DFT results

A Zn atom (neighbours O at 1.91, 2.00 and 2.05 Å; H at 1.62 Å; nearest metal Zn at 2.82 Å; 1.62 Å from the defect) at an O vacancy holding two H (charge 0; as two H on metals; the missing O was bonded to 2 Ga and 1 Zn; nearest metals Ga at 1.7 Å, Ga at 2.0 Å, Zn at 2.4 Å, Zn at 3.0 Å and Zn at 3.3 Å) in amorphous Ga-Zn-O with Ga:Zn = 1:1 was studied in LAK on r2SCAN geometries (remark: such values missed their lab check; a learned potential made the glass), where its quadrupole coupling C_Q of ⁶⁷Zn equals -17.4 MHz and its field-gradient asymmetry η equals 0.28.
Within PBE0-D3(BJ)/SMD//B3LYP-D4, the aqueous oxidation of the Si-B bond of SiH2(OH)-BH3⁻ (a cluster model of boron-doped silicon) by H2SO5 (3 extra explicit H2O, preassociated etchant at 1 mol/L, multistep oxidation) (remark: this method missed its lab check) is found to have a Gibbs energy of the reactant complex relative to the separated reactants (25 °C) of 3.1 kJ/mol, a Gibbs energy of the first transition state relative to the separated reactants (H transfer, 25 °C) of 60.6 kJ/mol, a Gibbs energy of the first intermediate relative to the separated reactants (with the bond whole, 25 °C) of -11.8 kJ/mol, a Gibbs energy of the second transition state relative to the separated reactants (Si-O forms and H transfer, 25 °C) of 1.7 kJ/mol, a Gibbs energy of the second intermediate relative to the separated reactants (adduct, 25 °C) of -0.1 kJ/mol and a Gibbs energy of the third intermediate relative to the separated reactants (adduct, 25 °C) of -1.5 kJ/mol.